TaNb<sub>4</sub>W<sub>3</sub> in Pmna, orthorhombic / r2SCAN / real dielectric function ε<sub>1</sub>(633 nm): -2.2 / absorptive part ε<sub>2</sub> of the complex permittivity for 633 nm light: 22
SrCa<sub>2</sub>LaAu<sub>4</sub> in R-3m, rhombohedral / r2SCAN / absorption cross section per particle volume (C<sub>abs</sub>/V) for a small sphere immersed in water, 400 to 700 nm: 37 μm²/μm³ / absorption cross section per particle volume (C<sub>abs</sub>/V) for a small sphere immersed in water, 700 to 1350 nm: 6.8 μm²/μm³
TiCr<sub>2</sub>Al<sub>5</sub> in I4/mmm, tetragonal / r2SCAN / largest on-site spin moment (sphere-integrated): 3.00 Bohr magnetons
Fr3NdSb2O6 in P-3m1 / HSE06 (remark: 4f levels left out) / computed band-gap energy: 3.88 eV